r2SCAN+rVV10 run on β-Ga₂O₃ film (C2/m phase, (010) orientation, free-standing, 10 cation layers), hkl in the 12.2 × 3.0 × 5.8 Å cell setting, O → 2 Cl substitution at a coverage of 2 per 69 Å² on each surface (remark: not checked against measurements) finished: spacing between cation layers 1 and 2 (counted from the surface, mean of both faces) = 1.744 Å, spacing between cation layers 2 and 3 (counted from the surface, mean of both faces) = 1.430 Å, spacing between cation layers 3 and 4 (counted from the surface, mean of both faces) = 1.585 Å, spacing between cation layers 4 and 5 (counted from the surface, mean of both faces) = 1.483 Å, spacing between cation layers 5 and 6 (counted from the surface, mean of both faces) = 1.553 Å